First-principles data

rock-salt ZnO (Fm-3m) by r²SCAN → maximum directional lattice thermal conductivity at 300 K from the Boltzmann transport equation with r2SCAN 10.27 W/(m K)
Be₃₈HfLi₄Lu₂Pt₉ (#44), temperature: 300 by Boltzmann equation in r2SCAN → average κL (r2SCAN, 300 K) 5.82 W/(m K), mode-averaged phonon linewidth normalized by frequency at 300 K with the r2SCAN meta-GGA 1.0 %
CaCuO₆Pt₂ (#12) by r2SCAN+U (remark: the magnetic order is undecided) → largest atomic magnetic moment 0.70 μB, saturation magnetization 0.00 T, min(E_non-FM) − EFM 0.0 meV per magnetic atom
Mn₂SbTe (#187), double counting: following, bands: r2scan, kelvin: 600, wavelength: 5000 by r2SCAN+DMFT at 600 K with no U on the anions, paramagnetic, from the conductivity under 0.5 eV → DMFT plasma energy from the partial conductivity sum rule with a cutoff of 0.5 eV 2.93 eV
As₂GaSi₅SrZn (#164) by r²SCAN → bulk elastic modulus 76 GPa
AlNb₆Ta (#200), (312) surface plane by r²SCAN → surface energy per unit area 2.53 J m-2
B₂Se₄Zn (#50) by G0W0 with spin-orbit coupling → theoretical electronic band gap 3.27 eV
Cu5V2O10 (P21/c) by derived from Berry phases for the Born charges (r2SCAN+U) → largest principal Born effective charge of V 4.74 e
Be₂CaGe₂ (#129), (112) surface plane by r²SCAN → WF 4.01 eV
Ru₈Te₁₉Zn₃ (#31) by r²SCAN → magnetic moment per atom 0.00 μ_B/atom
Hf3(BO3)4 (I-43d) by r²SCAN → theoretical electronic band gap 5.46 eV
CaMg₂N₄W (#31) by HSE06 → theoretical electronic band gap 4.39 eV
KPbLaSn2Te5 (R3m), temperature: 600, bands: hse06, carriers: electrons, doping: 19 by strained cells' levels (r2SCAN, without spin-orbit coupling) → electron deformation potential 3.3 eV
AsCs₂InTe (#12) by r2SCAN+rVV10 → volume 42.4 A^3/atom
c-hafnium(IV) nitride by phonons at Γ and the response to a field (r2SCAN) → zero-frequency dielectric constant ε(0) given to AMSET 41.0, effective POP energy 74 meV
Li2Cu9NiGa4S16 (Pm) by r²SCAN → ΔHf -0.61 eV per atom